1. Ga3ZnAu2 (No. 224): PBEsol (remark: without LO-TO splitting) highest zone-center phonon frequency 189 cm-1
2. SnBi2ZrO6 (R3), +3% shear strain between [0001] and [1-100]: HLE17 theoretical smallest direct gap 2.870 eV
3. MnTaGe (No. 189): mBEEF theoretical band gap 0.00 eV
4. Fe2CsSb2 (No. 139): PBEsol elastic constant C44 27.57 GPa, largest spin moment on one atom 2.018 μB
5. InSc4YN6 (No. 156): MACE-MPA-0 (machine-learned potential) shear modulus (Hill average) 128.9 GPa, Young's modulus (Hill average) 312.3 GPa, elastic constant C11 372.1 GPa, elastic constant C12 98.90 GPa, elastic constant C13 83.15 GPa, elastic constant C33 351.1 GPa
6. Bi2FeTa6 (No. 189): r²SCAN density 15.39 g/cm³, mean distance to the nearest neighbour 2.689 Å, lattice constant a 7.491 Å, lattice constant c 3.462 Å, mean distance from the Ta site to its first shell of neighbours 3.013 Å
7. Li5HF4 (R-3m), +4.5% biaxial strain in the (0001) plane: DD-RSH-CAM (remark: doubtful: the k-mesh, or the interpolation on it, may be too coarse) theoretical smallest direct gap 9.530 eV
8. Al4InN2As3 (No. 160): vdW-DF3-opt2 density of states within about 0.2 eV of the Fermi level 0.089 states/eV per atom
9. ordered LuSe0.8S0.2 (No. 139): SevenNet-l3i5 (machine-learned potential) volume 21.8 Å³/atom
10. C10H8N6 (P21), at 1.5 GPa: rVV10 theoretical band gap 3.56 eV
11. NiPt2Ti2ZrGe3 (No. 1), P1 order with 56% unlike pairs: HSE06 formation energy -0.97 eV/atom
12. PbSnW6 (No. 200): v2-sregTM density of states within about 0.2 eV of the Fermi level 0.538 states/eV per atom